First-principles data

Compound & Space group & System & Method & HSE06 electron effective mass along the lightest direction [m₀] & Maximum eigenvalue of the electron effective mass tensor at the HSE06 level [m₀] & Assured electron density-of-states effective mass (HSE06) [m₀] & N$_v$*K* (electrons, HSE06) & Assured Fermi surface complexity factor for electrons from HSE06 & Smallest HSE06-calculated vertical energy difference between the electron band and the next band near the CB edge [eV] \\
\hline
ZnInNS & Pca2$_1$ & carriers: electrons & HSE06 hybrid DFT & 0.14 & 0.17 & 0.15 & 0.9 & 0.9 & 2.26 \\
ordered In$_{0.5}$Ga$_{0.5}$N & Pna2$_1$ & carriers: electrons & HSE06 hybrid DFT & 0.14 & 0.16 & 0.14 & 0.9 & 0.9 & 2.84 \\